{"compound": "C15 ZrCo2", "system": "-1.6% uniaxial strain along [001]", "method": "MS2", "average DOS within approximately ±0.2 eV of the Fermi level [states/eV per atom]": 1.238, "elastic strain energy [meV atom⁻¹]": 2.338, "uniaxial stress (tension positive) [GPa]": -3.484}
{"compound": "ScHf2Cu3", "space_group": "P4/mmm", "system": "on the lattice of ScHf2Rh3", "method": "TM", "remark": "doubtful: the cell isn't fully relaxed", "average DOS within approximately ±0.2 eV of the Fermi level [states/eV per atom]": 1.144}
{"compound": "Hg4Cu", "space_group": "I4/mmm", "method": "r2SCAN+SOC", "average DOS within approximately ±0.2 eV of the Fermi level [states/eV per atom]": 0.343}
{"compound": "Nb2PtPd", "space_group": "P4/mmm", "method": "hybrid DFT (HSE06)", "average DOS within approximately ±0.2 eV of the Fermi level [states/eV per atom]": 0.496, "G_VRH [GPa]": 100.5, "aggregate Young's modulus Y (VRH) [GPa]": 263.4, "elastic stiffness coefficient c11 [GPa]": 296.4, "elastic stiffness coefficient c12 [GPa]": 232.2, "elastic stiffness coefficient c13 [GPa]": 159.0}
{"compound": "VBiTe", "space_group": "Pmn21", "method": "r2SCAN+rVV10", "remark": "not the ground state", "average DOS within approximately ±0.2 eV of the Fermi level [states/eV per atom]": 0.661, "DOS spin polarization near E_F [%]": 62.68, "maximum atom-resolved spin moment [μB]": 2.311}
{"compound": "Mn4TlAl intermetallic", "space_group": "Cmmm", "method": "HSEsol", "average DOS within approximately ±0.2 eV of the Fermi level [states/eV per atom]": 0.470}
{"compound": "ordered TiPtNiIn0.5Al0.5", "space_group": "P-4m2", "system": "-1% uniaxial strain along [001]", "method": "rev-vdW-DF2", "average DOS within approximately ±0.2 eV of the Fermi level [states/eV per atom]": 0.793}
{"compound": "ordered Sc2GeBr1.5Cl0.5", "space_group": "Cm", "method": "DFT (LDA)", "average DOS within approximately ±0.2 eV of the Fermi level [states/eV per atom]": 0.200}
{"compound": "Sc3Ir2Zn intermetallic", "space_group": "P4/mmm", "method": "hybrid DFT (HSE06)", "remark": "doubtful", "average DOS within approximately ±0.2 eV of the Fermi level [states/eV per atom]": 0.163}
{"compound": "barium gold germanide BaAu3Ge", "space_group": "I4mm", "method": "TM", "remark": "doubtful: the cell isn't fully relaxed", "average DOS within approximately ±0.2 eV of the Fermi level [states/eV per atom]": 0.396}
{"compound": "InAlSe2Te", "space_group": "Cm", "system": "-1.6% biaxial strain in the (001) plane", "method": "r2SCAN+D3(BJ)", "average DOS within approximately ±0.2 eV of the Fermi level [states/eV per atom]": 0.068, "elastic strain energy [meV atom⁻¹]": 5.424, "average of the two in-plane principal stresses (tension taken as positive) [GPa]": -2.112}
{"compound": "RhNiCu2 intermetallic", "space_group": "Fm-3m", "system": "on the lattice of RhNiZn2", "method": "DFT (r2SCAN)", "average DOS within approximately ±0.2 eV of the Fermi level [states/eV per atom]": 1.199, "average Fermi velocity [10⁵ m/s]": 2.112, "DOS spin polarization near E_F [%]": -74.73, "maximum atom-resolved spin moment [μB]": 0.747, "directionally averaged bare plasma frequency [eV]": 4.827, "⟨ρλ⟩ (orientational average) [10⁻¹⁶ Ω m²]": 8.746}
{"compound": "Ta2Nb7 intermetallic", "space_group": "C2/m", "system": "-1% biaxial strain in the (100) plane", "method": "DFT (PBEsol)", "average DOS within approximately ±0.2 eV of the Fermi level [states/eV per atom]": 1.448, "elastic strain energy [meV atom⁻¹]": 1.818, "average of the two in-plane principal stresses (tension taken as positive) [GPa]": -1.657}
{"compound": "Ti2NbSb", "space_group": "Ama2", "method": "DFT (r2SCAN)", "average DOS within approximately ±0.2 eV of the Fermi level [states/eV per atom]": 1.322}
{"compound": "MnCo2Sn intermetallic", "space_group": "Fm-3m", "system": "+3% uniaxial strain along [110]", "method": "DFT (PBEsol)", "average DOS within approximately ±0.2 eV of the Fermi level [states/eV per atom]": 0.344, "average Fermi velocity [10⁵ m/s]": 5.160, "DOS spin polarization near E_F [%]": 78.84, "maximum atom-resolved spin moment [μB]": 3.158, "elastic strain energy [meV atom⁻¹]": 8.073, "uniaxial stress (tension positive) [GPa]": 6.854, "expt.": "unstrained MnCo2Sn (L2_1, Fm-3m): ordered moment = 3.6 μB (for Mn)"}
{"compound": "NbMo7 intermetallic", "space_group": "I4/mmm", "method": "MS2", "average DOS within approximately ±0.2 eV of the Fermi level [states/eV per atom]": 0.557}
{"compound": "CuAsS", "space_group": "P-3m1", "method": "DFT (PBEsol)", "average DOS within approximately ±0.2 eV of the Fermi level [states/eV per atom]": 0.272, "G_VRH [GPa]": 23.71, "aggregate Young's modulus Y (VRH) [GPa]": 64.87, "elastic stiffness coefficient c11 [GPa]": 112.1, "elastic stiffness coefficient c12 [GPa]": 83.00, "elastic stiffness coefficient c13 [GPa]": 43.69}
{"compound": "Sc2CH2", "space_group": "P-3m1", "method": "WC", "average DOS within approximately ±0.2 eV of the Fermi level [states/eV per atom]": 0.144}
{"compound": "CuAgSn2N2O2", "space_group": "Pm", "method": "DFT (PBEsol)", "average DOS within approximately ±0.2 eV of the Fermi level [states/eV per atom]": 0.061}
{"compound": "barium iron oxide Ba2FeO3", "space_group": "Immm", "method": "optB86b-vdW", "average DOS within approximately ±0.2 eV of the Fermi level [states/eV per atom]": 0.351, "DOS spin polarization near E_F [%]": -67.29, "maximum atom-resolved spin moment [μB]": 2.392}
{"compound": "Cd2ScPd2 intermetallic", "space_group": "C2/m", "method": "hybrid DFT (HSE06)", "average DOS within approximately ±0.2 eV of the Fermi level [states/eV per atom]": 0.349}
{"compound": "MgPd2Cu intermetallic", "space_group": "P4/mmm", "method": "DFT (PBEsol)", "average DOS within approximately ±0.2 eV of the Fermi level [states/eV per atom]": 0.217, "average Fermi velocity [10⁵ m/s]": 7.778, "G_VRH [GPa]": 55.37, "aggregate Young's modulus Y (VRH) [GPa]": 146.4, "elastic stiffness coefficient c11 [GPa]": 170.3, "elastic stiffness coefficient c12 [GPa]": 127.2}
{"compound": "ordered LaAl0.25Ga0.75", "space_group": "Cm", "method": "DFT (PBEsol)", "average DOS within approximately ±0.2 eV of the Fermi level [states/eV per atom]": 0.998}
{"compound": "SnInSeS", "space_group": "R3m", "method": "DFT (r2SCAN)", "average DOS within approximately ±0.2 eV of the Fermi level [states/eV per atom]": 0.559, "average Fermi velocity [10⁵ m/s]": 5.226}
{"compound": "A15 triniobium germanide", "system": "+0.75% uniaxial strain along [110]", "method": "r2SCAN+SOC", "average DOS within approximately ±0.2 eV of the Fermi level [states/eV per atom]": 1.304, "uniaxial stress (tension positive) [GPa]": 0.771}
{"compound": "cerium nickel arsenide CeNiAs", "space_group": "P63/mmc", "method": "OFR2", "average DOS within approximately ±0.2 eV of the Fermi level [states/eV per atom]": 1.208, "DOS spin polarization near E_F [%]": 71.53, "maximum atom-resolved spin moment [μB]": 0.774}
{"compound": "HfCu6Ga", "space_group": "P4/mmm", "system": "on the lattice of HfRh6Ga", "method": "HSE03", "average DOS within approximately ±0.2 eV of the Fermi level [states/eV per atom]": 0.434}
{"compound": "Sr2AuNi2 intermetallic", "space_group": "Immm", "method": "BEEF-vdW", "average DOS within approximately ±0.2 eV of the Fermi level [states/eV per atom]": 0.503}
{"compound": "Sc2SbTe", "space_group": "P4/mmm", "method": "hybrid DFT (HSE06)", "average DOS within approximately ±0.2 eV of the Fermi level [states/eV per atom]": 0.372, "average Fermi velocity [10⁵ m/s]": 6.796, "G_VRH [GPa]": 42.85, "aggregate Young's modulus Y (VRH) [GPa]": 107.3, "elastic stiffness coefficient c11 [GPa]": 124.4, "elastic stiffness coefficient c12 [GPa]": 67.85}
{"compound": "RhCu5 intermetallic", "space_group": "P4/mmm", "method": "hybrid DFT (HSE06)", "average DOS within approximately ±0.2 eV of the Fermi level [states/eV per atom]": 0.401}
{"compound": "Ti2TaAl5", "space_group": "Pmmm", "method": "hybrid DFT (HSE06)", "average DOS within approximately ±0.2 eV of the Fermi level [states/eV per atom]": 0.270, "G_VRH [GPa]": 92.87, "aggregate Young's modulus Y (VRH) [GPa]": 224.7, "ν_VRH": 0.209, "v_L (polycrystal) [km/s]": 6.858, "isotropic aggregate V_S [km/s]": 4.157}
{"compound": "TaRhNi4 intermetallic", "space_group": "F-43m", "system": "+0.75% biaxial strain in the (001) plane", "method": "hybrid DFT (HSE06)", "average DOS within approximately ±0.2 eV of the Fermi level [states/eV per atom]": 0.628, "elastic strain energy [meV atom⁻¹]": 1.694, "average of the two in-plane principal stresses (tension taken as positive) [GPa]": 3.041}